formula & case & functional & remark & zero point energy (ZPE) [eV] \\
\hline
gaseous Cr(CO)5(N2)⁻ & doublet, in loosely held pieces, anion of: pentacarbonyl(dinitrogen)chromium & ωB97X-D3(BJ) & - & 1.305 \\
gaseous MnCp(CO)2(CNMe)⁻ & doublet, anion of: dicarbonyl(cyclopentadienyl)(methyl isocyanide)manganese & ωB97X-D3(BJ) & the ion is at best metastable & 4.044 \\
gaseous BMe2(acac)⁻ & doublet, anion of: (acetylacetonato)dimethylborane & ωB97X-D3(BJ) & - & 5.146 \\
gaseous GaCpMe2⁻ & doublet, anion of: (cyclopentadienyl)dimethylgallium & ωB97X-D3(BJ) & - & 4.163 \\
gaseous In(OH)(Me-amd)2 & name: bis(N,N'-dimethylacetamidinato)(hydroxo)indium & ωB97X-D3(BJ) & - & 7.522 \\
gaseous La(NH2)(NEtMe)2⁻ & doublet, anion of: amidobis(ethylmethylamido)lanthanum & ωB97X-D3(BJ) & - & 6.546 \\
gaseous GaMe2(iPr-amd)⁺ & doublet, cation of: (N,N'-diisopropylacetamidinato)dimethylgallium & ωB97X-D3(BJ) & - & 8.641 \\
gaseous Ag(MeCp)⁺ & doublet, cation of: (methylcyclopentadienyl)silver & ωB97X-D3(BJ) & - & 2.983 \\
gaseous MgCl(NiPr2)⁻ & doublet, anion of: chloro(diisopropylamido)magnesium & ωB97X-D3(BJ) & - & 5.314 \\